{"compound": "monoclinic ZrO2", "space_group": "P21/c", "system": "Mg on Zr's site next to Ta on Zr's site, charge -2, spin 1/2, about C1 symmetry, nucleus: Zr with 7 O at 2.06 to 2.28 Å, 3.45 Å from the atom with the most spin", "method": "DD-PBE0 on HSE06 geometries", "remark": "hardly checked against measurements for such a metal; the isotropic part lacks core polarization", "axial hyperfine parameter b of ⁹¹Zr (defined by A∥ = a + 2b) [MHz]": 0.56}
{"compound": "ordered Hf0.5Zr0.5O2", "space_group": "Pc", "system": "Rh dopant on a Hf site (Rh(Hf)), polar orthorhombic phase, Hf and Zr in alternate (001) planes, charge 0, spin 1/2, about C1 symmetry, nucleus: Zr with 7 O at 2.06 to 2.29 Å, 3.62 Å from the atom with the most spin", "method": "r²SCAN on HSE06 geometries", "remark": "hardly checked against measurements for such a metal; the isotropic part lacks core polarization; in a test radical the isotropic part was over 25% off the all-electron value", "axial hyperfine parameter b of ⁹¹Zr (defined by A∥ = a + 2b) [MHz]": -2.57}